{"formula": "gas-phase reaction CH3CHO → CH3 + HCO", "xc": "CCSD(T)//PBE0-D3(BJ)", "ΔrH(298 K) [kJ/mol]": 349.4}
{"formula": "the gas-phase reaction CH3CHNCH3 → CH3CHNCH2 + H", "xc": "rev-vdW-DF2//PBE0-D3(BJ)", "remark": "not checked against measurements", "ΔrH(298 K) [kJ/mol]": 360.2}
{"formula": "the gas-phase oxidative addition Ru(PhEt) + SiH2Cl2 → RuH(SiHCl2)(PhEt)", "case": "PhEt: ethylbenzene", "xc": "ωB97M-V//ωB97X-D3(BJ) (ωB97X-V for some structures)", "remark": "this method missed its lab check on transition metals' reaction enthalpies", "ΔrH(298 K) [kJ/mol]": -249.5, "reaction free energy ΔG at 100 °C and 1 bar [kJ/mol]": -176.3, "reaction free energy ΔG at 200 °C and 1 bar [kJ/mol]": -156.1, "reaction free energy ΔG at 300 °C and 1 bar [kJ/mol]": -136.1, "reaction free energy ΔG at 400 °C and 1 bar [kJ/mol]": -116.1}
{"formula": "reaction of SiH₃N(CH₃)₂ with N₂H₄ to form SiH₃NHNH₂ and HN(CH₃)₂ in the gas phase", "xc": "r2SCAN-D4//ωB97X-D3(BJ)", "ΔrH(298 K) [kJ/mol]": 0.9}
{"formula": "the gas-phase reaction NiCl2 + NH3 → NiCl(NH2) + HCl", "xc": "PBE0-D3(BJ)", "remark": "not checked against measurements", "ΔH_rxn at 298 K [kJ/mol]": 81.6, "ΔrS(298 K, 1 bar) [J/(mol K)]": 12}
{"formula": "protonolysis channel of the gas-phase NbF₅ + HN(CH₃)₂ reaction leading to Nb(N(CH₃)₂)F₄ + HF", "xc": "PBE0-D3(BJ)//ωB97X-D3(BJ)", "remark": "the same calculation in ωB97M-V missed its lab check on transition metals' reaction enthalpies", "ΔrH(298 K) [kJ/mol]": 36.9}
{"formula": "the gas-phase reaction SnH3(vinyl) → SnH4 + C2H2", "xc": "ωB97M(2)//PBE0-D3(BJ)", "remark": "not checked against measurements", "ΔH_rxn at 298 K [kJ/mol]": 149.7}
{"formula": "gas-phase silylation reaction SiH₂Cl₂ + SiH₄ → SiH₃SiHCl₂ + H₂", "xc": "ωB97M-V//ωB97X-D3(BJ)", "remark": "not checked against measurements", "ΔrH(298 K) [kJ/mol]": 18.4, "reaction free energy ΔG at 100 °C and 1 bar [kJ/mol]": 21.8, "reaction free energy ΔG at 200 °C and 1 bar [kJ/mol]": 22.4, "reaction free energy ΔG at 300 °C and 1 bar [kJ/mol]": 22.6, "reaction free energy ΔG at 400 °C and 1 bar [kJ/mol]": 22.5}
{"formula": "gas-phase reaction CH3CH2OH + Si(OH)(OSiH3)3 → H2O + Si(OSiH3)3(OCH2CH3)", "case": "second reactant: a molecular model of a lone silanol; surface modeled: silica", "xc": "r2SCAN-D4//ωB97X-D3(BJ)", "remark": "not checked against measurements", "ΔrH(298 K) [kJ/mol]": -6.0}
{"formula": "gas-phase reaction Co(EtCp)2 → Co + [CH3][CH2][C]1[CH][CH][CH]([CH]2[CH][CH][CH][C]2[CH2][CH3])[CH]1", "xc": "r2SCAN-D4//PBE0-D3(BJ)", "remark": "not checked against measurements; a ground state's spin is unsure", "ΔrH(298 K) [kJ/mol]": 482.4}
{"formula": "gas-phase reaction SiF3(NHEt) → SiHF3 + HN=CHMe", "xc": "ωB97M-V//PBE0-D3(BJ)", "remark": "not checked against measurements", "ΔH_rxn at 298 K [kJ/mol]": 165.7, "ΔG_rxn at 298 K and 1 bar [kJ/mol]": 120, "ΔG_rxn at 500 K and 1 bar [kJ/mol]": 88, "ΔG_rxn at 700 K and 1 bar [kJ/mol]": 55}
{"formula": "the gas-phase oxidative addition Ir(Me-amd)(CO)2 + NH3 → IrH(Me-amd)(NH2)(CO)2", "case": "Me-amd: N,N'-dimethylacetamidinate", "xc": "r2SCAN-D4//ωB97X-D3(BJ)", "remark": "the same calculation in ωB97M-V missed its lab check on transition metals' reaction enthalpies", "ΔrH(298 K) [kJ/mol]": 30.2}